First-principles data

rev-vdW-DF2 run on Ru(CH2CHCHCH2)(PhEt) adsorbed on Ru(0001) precovered with 7.5 H per nm², 1.59 nm² cell, PhEt: ethylbenzene (remark: this method missed its lab check on clean surfaces; a bond is so stretched that an adsorbate may be little more than its pieces) finished: change in E_ads with respect to the pristine surface (positive = less strongly bound) = 0.31 eV